{"formula": "calcium iodide (CaI2)", "case": "sheet", "xc": "hybrid DFT (HSE06)", "ionization potential [eV]": 7.45}
{"formula": "HfTeH2", "sg": "R3m", "case": "(11-20) surface, 5.3 Å film", "xc": "MS0", "ionization potential [eV]": 4.99}